Simulation summary

Compound  Space group  Case  Theory  Remark  Result
m-HfO₂  -  interstitial O neighboring a S-on-O substitution  PBE0  S_O–O_i(+6) has rearranged away from the named sites; S_O–O_i(+6) may not be converged; S_O–O_i(+4) has rearranged away from the named sites  (6+/4+) level relative to the valence band maximum 1.25 eV
alpha-PbO2-type GeO₂  Pbcn  Ge vacancy  r2SCAN with HSE06 band edges  further charges may be stable  (3-/4-) level relative to the valence band maximum 2.95 eV; (3-/4-) level's depth below the conduction band minimum 1.03 eV
VZnAgO₄  I4̄  Li-on-Zn substitution  r2SCAN with HSE06 band edges  further charges may be stable  (0/1-) level relative to the valence band maximum 1.03 eV; (0/1-) level's depth below the conduction band minimum 2.73 eV
RbLaW2O8  C2/m  Mg on La's site  HSE06  -  (3+/2+) level relative to the valence band maximum 0.01 eV; (3+/2+) level's depth below the conduction band minimum 5.19 eV
Mg2GeSiN4  Pmn21  Li on Mg's site  HSE06  further charges may be stable  (0/1-) level relative to the valence band maximum 0.90 eV; (0/1-) level's depth below the conduction band minimum 3.07 eV
orthorhombic Cu₂BaSe₂  -  Br-on-Se substitution, site 4c at 0.34 0.25 0.46  HSE06  further charges may be stable  (1+/0) level relative to the valence band maximum 1.68 eV; (1+/0) level's depth below the conduction band minimum 0.01 eV
CdZnTe2  R3m  F on Te's site, site 3a at 0 0 0.13  HSE06  -  (1+/1-) level relative to the valence band maximum 1.27 eV; (1+/1-) level's depth below the conduction band minimum 0.42 eV
ordered Mg₀.₅Zn₀.₅Se  P4̄m2  interstitial Mg  r2SCAN+rVV10 with HSE06 band edges  further charges may be stable  (2+/0) level relative to the valence band maximum 2.17 eV; (2+/0) level's depth below the conduction band minimum 0.77 eV